When AsPd$_2$SbSr$_2$ (space group No. 12) is calculated with r2SCAN+rVV10, the ΔE$_{mix}$ vs. P63/mmc SrPdSb and P63/mmc SrPdAs is 6.801 meV per atom.